Q: What does r²SCAN give for YBiMg2O6 [R3]?
A: The Y RMS displacement per axis at 0 K is 0.036 Å, the Bi RMS displacement per axis at 0 K is 0.026 Å, the Mg RMS displacement per axis at 0 K is 0.050 Å and the O RMS displacement per axis at 0 K is 0.055 Å.

Task: estimate the r²SCAN+U result for Co(VO)2(PO4)2 [P21/c] (300 K).
Answer: phonon thermal conductivity (κ_ph) 4.5 W/m-K, isotopically pure lattice thermal conductivity 4.5 W/m-K, lattice thermal conductivity κ_L for 100 nm grains 3.3 W/m-K, phononic thermal diffusivity 1.8 mm²/s, constant-volume heat capacity 2.44 MJ/(m³ K) and heat-capacity-weighted phonon–phonon linewidth in per cent of frequency 1.9